Computed values

[r2SCAN meta-GGA] amorphous InGaZnO4, In atom (bonded to 5 O at 2.05 to 2.32 Å), defect-free, quenched sample 4 (remark: such values missed their lab check, which had only other elements; a learned potential made the glass): C_Q(¹¹⁵In) = 387 MHz, quadrupolar asymmetry parameter ηQ = 0.58